When In-doped Si3Ge (P-4m2, 1.5×10²¹ cm⁻³, 4.17% of Si sites substituted) (ordered alloy, periodic array of neutral dopants, site beside 2 Si and 2 Ge, at the undoped r2SCAN lattice, site symmetry mm2, no spin-orbit coupling) is calculated with r2SCAN (remark: the same calculation in HSE06 missed its lab check; another form is close in energy, and other methods may prefer it), the c-axis optical mass m*_opt (undoped host, rigid bands, same hole concentration) is 0.374 mₑ and the rigid-band in-plane (⊥ c) optical effective mass of the undoped host at the same hole density is 0.373 mₑ. We ran LAK on r2SCAN geometries on Ge-substituted InGaZnO4 (R3m, 25% of the Zn sublattice, 3.1×10²¹ cm⁻³) (crystalline, Ga and Zn in distinct layers, ordered neutral dopants, lattice constants fixed at pristine r2SCAN values, SOC neglected) (remark: the same calculation in HSE06 missed its lab check) and found that its c-axis electron conductivity mass of the pristine host under equivalent rigid-band n-type doping is 1.04 mₑ and its optical effective mass normal to c of the undoped host at the same electron density in the rigid-band approximation is 0.694 mₑ. We ran LAK on r2SCAN geometries on Cl-substituted SnO2 (P42/mnm, 1.04% of the O sublattice, dopant concentration 5.7×10²⁰ cm⁻³) (neutral dopant superlattice, r2SCAN cell parameters of the undoped host, mm2 (C2v) symmetry at the dopant, SOC excluded) (remark: the same calculation in HSE06 missed its lab check; another form is close in energy, and other methods may prefer it) and found that its c-axis electron conductivity mass of the pristine host under equivalent rigid-band n-type doping is 0.309 mₑ and its optical effective mass normal to c of the undoped host at the same electron density in the rigid-band approximation is 0.376 mₑ. We ran LAK on r2SCAN+rVV10 geometries on 2H-MoS2 (P63/mmc) with P on 6.25% of the S sites (2.3×10²¹ cm⁻³) (bulk layered crystal, periodic array of neutral dopants, at the undoped r2SCAN+rVV10 lattice, no spin-orbit coupling) (remark: the same calculation in HSE06 missed its lab check) and found that its c-axis optical mass m*_opt (undoped host, rigid bands, same hole concentration) is 1.14 mₑ and its rigid-band in-plane (⊥ c) optical effective mass of the undoped host at the same hole density is 0.899 mₑ.